Calculated properties

We ran HSE06 on TaTiCo3Cu (R3m) (+0.8% uniaxial strain along [0001]) and found that its mean density of states in a window of roughly ±0.2 eV centred on EF is 0.603 states/eV per atom, its strain energy per atom is 0.813 meV/atom and its uniaxial normal stress (compression negative) is 2.517 GPa.